DFT results

formula, space group, method, RPA Griffith toughness [MPa √m]
Fe2TiSi, Fm-3m, "derived from r²SCAN, and from the RPA on the lowest face (on RPBE's orbitals, with r²SCAN's relaxation)", 1.562